{"formula": "zinc-blende Si0.5Ge0.5", "case": "fluorine interstitial defect, an ordered alloy, charge -1, atom: Ge with 4 Si at 2.41 to 2.52 Å, 4.4 Å from the defect", "xc": "r2SCAN ΔSCF", "remark": "such values missed their lab check; one k-point can split like atoms by about 0.3 eV", "Ge 2p core-electron binding energy shift (ΔCEBE) relative to the pristine lattice [eV]": -0.59, "initial-state contribution to the Ge 2p core-level shift relative to the perfect crystal [eV]": -0.56, "final-state contribution to the Ge 2p core-level shift relative to the perfect crystal [eV]": -0.03}
{"formula": "reaction Ti(N(CH3)2)3Cp(g) + 4 AlH3(N(CH3)3)(g) → Al3Ti(s) + AlCp(g) + 4 N(CH3)3(g) + 3 HN(CH3)2(g) + 9/2 H2(g)", "xc": "r2SCAN+rVV10//rev-vdW-DF2", "remark": "this method missed its lab check, putting depositions too far uphill", "electronic reaction energy ΔEr [eV]": 1.78, "reaction Gibbs energy at 200 °C with all gaseous species at partial pressures of 1 bar [eV]": -2.89, "reaction Gibbs energy at 300 °C with all gaseous species at partial pressures of 1 bar [eV]": -3.85, "reaction Gibbs energy at 400 °C with all gaseous species at partial pressures of 1 bar [eV]": -4.80}